Calculated properties

orthorhombic Sc2YAlAs4 in Pmmm, orthorhombic (5 GPa) was studied in DFT-PBEsol, where its N(E) within ~0.2 eV of EF equals 0.134 states/eV per atom.

monoclinic VPtS4 in P2/m, monoclinic (6 GPa) was studied in SCAN, where its N(E) within ~0.2 eV of EF equals 0.432 states/eV per atom, its spin polarization near EF equals 57.85 % and its largest local magnetic moment (spin contribution) equals 1.342 μB.

rhombohedral PtAgRu3 in R3m, rhombohedral was studied in DFT-PBE, where its N(E) within ~0.2 eV of EF equals 1.124 states/eV per atom.

tetragonal SrCaAl2O6 in P4/mmm, tetragonal (uniaxial strain ε = -0.75% along [001]) was studied in DFT (LDA), where its N(E) within ~0.2 eV of EF equals 0.639 states/eV per atom.

tetragonal Ta3Ru2 in P4/mmm, tetragonal was studied in DFT-PBE, where its N(E) within ~0.2 eV of EF equals 0.953 states/eV per atom.

Within DFT-PBE, a 2D sheet of MoReS4 (uniaxially strained in-plane by +1%, normal to a shortest lattice vector) is found to have a N(E) within ~0.2 eV of EF of 0.558 states/eV per atom, a strain energy per atom of 0.788 meV per atom and an in-plane uniaxial stress (+ tensile, − compressive) of 0.855 N/m.

Within DFT-r2SCAN, hexagonal LaHg2 in P6/mmm, hexagonal (biaxially strained by -1% in the (0001) plane) is found to have a N(E) within ~0.2 eV of EF of 0.764 states/eV per atom, an average vF of 4.731 10⁵ m/s, a strain energy per atom of 1.842 meV per atom and an average in-plane stress (tensile positive) of -1.233 GPa.

simple cubic bismuth was studied in PBE+D3(BJ), where its N(E) within ~0.2 eV of EF equals 0.564 states/eV per atom and its average vF equals 16.42 10⁵ m/s.

tetragonal ZnGeP2 (zinc germanium phosphide) in I-42d, tetragonal (in the unit cell of SnGeP2) was studied in DFT-PBEsol, where its N(E) within ~0.2 eV of EF equals 0.261 states/eV per atom.

orthorhombic TiTaRuAl in Pmmm, orthorhombic was studied in DFT-r2SCAN, where its N(E) within ~0.2 eV of EF equals 0.804 states/eV per atom and its average vF equals 4.012 10⁵ m/s.

Within DFT-PBEsol, orthorhombic Si4C3Ge in Amm2, orthorhombic (under uniaxial strain of +2% in the [001] direction, other dimensions fixed) is found to have a N(E) within ~0.2 eV of EF of 0.117 states/eV per atom, a strain energy per atom of 3.766 meV per atom and a uniaxial stress (+ tensile, − compressive) of 5.469 GPa.

Within DFT-PBE, hexagonal Ti3Bi in P63/mmc, hexagonal (biaxially strained by +2% in the (0001) plane) is found to have a N(E) within ~0.2 eV of EF of 1.614 states/eV per atom, a strain energy per atom of 7.392 meV per atom and an average in-plane stress (tensile positive) of 2.997 GPa.